Simulation summary

compound & space group & functional & remark & result \\
\hline
CaMgCu$_2$Si$_2$ & P$\bar{3}$m1, no. 164 & r2SCAN & metallic, and in good metals electrons carry most of the heat & bulk over shear modulus 1.45; longitudinal sound speed 6.19 km/s; transverse sound speed 3.71 km/s; mean sound speed 4.11 km/s; Debye temperature 475 K; minimum lattice thermal conductivity 1.1 W/(m K) \\
Na$_3$NiO$_3$ & P$\bar{1}$, no. 2 & r2SCAN+U & - & volume 13.5 Å³/atom \\